BH3* → BH2* + H* on Ru(10-15) already carrying 11.8 × 10¹⁴ B adatoms/cm², 1.35 nm² cell; harmonic transition-state theory on r2SCAN+rVV10//rev-vdW-DF2 (remark: the same calculation in rev-vdW-DF2 missed its lab check on clean surfaces' barriers); log10 of the forward rate constant in s⁻¹ (200 °C): 11.9; log10 of the forward rate constant in s⁻¹ (300 °C): 12.2; log10 of the forward rate constant in s⁻¹ (400 °C): 12.4; log10 of the backward rate constant in s⁻¹ (300 °C, per site at unit coverages): 10.0; log10 of the reaction probability per collision from the gas (300 °C): 0.0
loss of the cyclic CCHCHCHCH ligand from adsorbed Rh(cyclo-CCHCHCHCH) to the Rh(211) surface, leaving Rh*; harmonic transition-state theory on rev-vdW-DF2 (remark: this method missed its lab check on barriers; an adsorbate's ring lies on the surface, and has nearly left its metal); log10 of the forward rate constant in s⁻¹ (200 °C): 2.8; log10 of the forward rate constant in s⁻¹ (300 °C): 4.6; log10 of the forward rate constant in s⁻¹ (400 °C): 5.9